Simulation summary

Formula  Symmetry  Case  Method  Remark  Result  measured
zinc-blende cadmium sulfide  -  (110) face, 6.3 Å slab  SCAN  -  valence band maximum below the vacuum level 6.2 eV  CdS (phase not stated): ionisation energy = 6.7 eV (single crystal, (110) face, 1x1 surface)
ZnSnAsP  Cc  (010) surface, 4.1 Å film  r2SCAN+rVV10  -  valence band maximum below the vacuum level 5.4 eV  -
SiGeO4  P-421m, #113  (100) face, 8.7 Å slab  r2SCAN  doubtful: it includes the strain energy of another functional's geometry  surface energy 1.3 J/m^2  -
VNb2CN2  I4/mmm, #139  -  WC  -  density of states within about 0.4 eV of the Fermi energy 0.554 states/eV per atom  -
WNbSi4  Cmmm, #65  -  SevenNet-0 (machine-learned potential)  -  ΔEf -0.4 eV per atom  -
Al2CoCu  P4/mmm, #123  (110) face, 4.0 Å slab  MACE-MPA-0 (machine-learned potential)  -  surface energy 1.6 J/m^2  -
CdZnO2  Cm  (010) surface, 8.6 Å film  MACE-MPA-0+D3(BJ) (machine-learned potential)  -  surface energy 1.0 J/m^2  -
TaNb2TiC4  P2/m, #10  W_Ta center, sublattice concentration 1/4  AM05  -  density of states within about 0.4 eV of the Fermi energy 0.347 states/eV per atom  -
Sn2GaAu2Sb  P-4m2, #115  -  PBEsol  -  lattice parameter along the a axis 4.640 Å; unit cell dimension c 6.590 Å; mass density 9.633 g/cm^3; ⟨dNN⟩ 2.824 Å; mean interatomic distance between antimony and its 10 nearest neighbouring atoms 3.137 Å  -
calcite-type gallium borate  R-3c, #167  Sn_Ga center, sublattice concentration 1/8  MACE-MPA-0 (machine-learned potential)  -  energy of substitution 1.0 eV  -
Ni  Fm-3m  (001) surface, 3.5 Å film  PBE  doubtful: it includes the strain energy of another functional's geometry  surface energy 2.2 J/m^2  Ni (fcc, Fm-3m): mean surface energy = 2.27 J/m² (best value, extrapolated to 0 K)
Ru2N  R-3m, #166  -  PBE  -  density of states within about 0.2 eV of the Fermi energy 1.089 states/eV per atom; average electron speed at the Fermi level 4.262 10⁵ m/s  -
Sr2H2BrCl  P4mm, #99  -  PET-OMat-S (machine-learned potential)  -  mean atomic volume 21 Å³ per atom  -
TiHf3N4  Pm-3m, #221  -  r2SCAN  -  lattice parameter along the a axis 4.460 Å  -
WHfS2Se2  P3m1  neutral Se vacancy (next to 3 Hf), 24-atom cell, from the pure elements  LAK  doubtful: it includes the strain energy of another functional's geometry  energy of formation 1.8 eV  -
Bi2O2Se  I4/mmm  (101) surface, 3.7 Å film  PBE  -  electron affinity 3.3 eV  -
cubic boron arsenide  -  (110) face, 20.4 Å slab  HSE06@PBE  -  calculated bandgap 1.1 eV  BAs (cubic, F-43m): band gap = 2.1 eV (single crystal, (110) face, approximate, interior of cleaved surface, p-type, possible tip-induced band bending, scanning tunnelling spectroscopy)
PtS (platinum(II) sulfide)  P42/mmc, #131  (101) face, 18.1 Å slab  HSE06  -  valence band maximum below the vacuum level 6.1 eV  -
In (indium)  Fm-3m, #225  (110) face, 11.8 Å slab  BLYP  -  surface energy 0.2 J/m^2  In (I4/mmm): mean surface energy = 0.63 J/m² (generally measured just below the melting point)
HfSTe  P3m1  neutral Hf vacancy, 27-atom cell  PBE+D3(BJ)  -  density of states within about 0.4 eV of the Fermi energy 0.274 states/eV per atom  -
2H-SiC  P63mc  neutral C-on-Si antisite, 36-atom cell  r2SCAN  -  mean radial displacement of the defect's first coordination shell (positive outward) -0.193 Å; maximum host-atom displacement Δr_max 0.193 Å  -
Pd5Fe  Cm, #8  -  PBEsol  -  mean interatomic distance between palladium and its 12 nearest neighbouring atoms 2.727 Å  -
Al2GaInO6  R3, #146  -  PBE  -  bulk modulus K 191 GPa  -
wurtzite indium nitride  P63mc, #186  (11-20) face, 7.0 Å slab  rev-vdW-DF2  -  valence band maximum below the vacuum level 5.5 eV  -